First-principles data

ωB97M-V//PBE0-D3(BJ) predicts that the gas-phase reaction [Ga(OtBu)]2 → 2 Ga(OtBu) (remark: not checked against measurements) has an enthalpy of dissociation at 298 K of 116.3 kJ mol⁻¹, a reaction Gibbs free energy at 298 K and 1 bar of 55 kJ mol⁻¹, a reaction Gibbs free energy at 500 K and 1 bar of 13 kJ mol⁻¹ and a reaction Gibbs free energy at 700 K and 1 bar of -28 kJ mol⁻¹.
DFT (PBEsol) gives the band of the bend of OH bonded to two Al (mixed with the bend of CH bonded to two C and Hf; the 2nd highest in wavenumber of 4 such; 2 modes per cell) at the reacting site after the step O-H* + Hf(MeCp)2Me(OMe) → O-Hf(MeCp)2(OMe)* + CH4 on hydroxylated α-Al$_2$O$_3$(0001) slab bearing 15.3 bridging OH per square nanometer of surface (cell covering 1.4 square nanometres) (remark: such values missed their lab check in r2SCAN+rVV10; the product may have lower forms) a harmonic band position averaged over modes with intensities as weights of 866 1/cm.
rev-vdW-DF2 predicts that RuO$_4$* → RuO$_3$* + O* on Ru(0001) precovered with 5.9 O/nm² (1.02 nm² of surface per periodic cell) (remark: this method missed its lab check on clean surfaces' barriers; no saddle was found on the path; the clean surface's value is doubtful) has a peak energy shift ΔE$_{peak}$ vs. the clean surface (proposed path, gas-referenced energies) of 1.12 eV.
LAK on r2SCAN geometries predicts that a Zn atom (bonded to 4 O; 2.54 Å from the defect) at interstitial H (charge +1; as a hydroxyl; nearest metals Zn at 2.3 Å, Zn at 2.4 Å, Zn at 2.4 Å, Zn at 2.5 Å and Zn at 2.9 Å) in amorphous In-Zn-O with In:Zn = 1:5 (remark: such values missed their lab check; a learned potential made the glass; includes a lasting rearrangement of the glass) has an electric quadrupole interaction constant C_Q(⁶⁷Zn) of 18.4 MHz.